First-principles data

WC run on TiZnIn2 [P4/mmm], using the ScZnIn2 cell parameters (remark: doubtful: differences from other cells or methods may come from unequal k-meshes, smearings or other settings; without LO-TO splitting) finished: highest zone-center phonon = 204 cm⁻¹